formula; system; theory; remark; iridium 4f7/2 electron binding energy below the Fermi level after calibration against a single experimental peak [eV]; XPS chemical shift of Ir 4f7/2 from the substrate component [eV]
(2×2)-O_fcc/Ir(111) at θ_O = 0.25; "surface Ir atom (bonded to 9 Ir, and to O of the adsorbate; 1.2 Å below the adsorbate-free surface's top heavy atom) beside intact adsorbed MoO2Cl2, adsorbed at a surface density of 0.98 × 10¹⁴ per cm²"; RPBE ΔSCF on r2SCAN+rVV10 geometries; "its lab check passed, but had no case like this; a bond of the surface opens"; 60.92; 0.11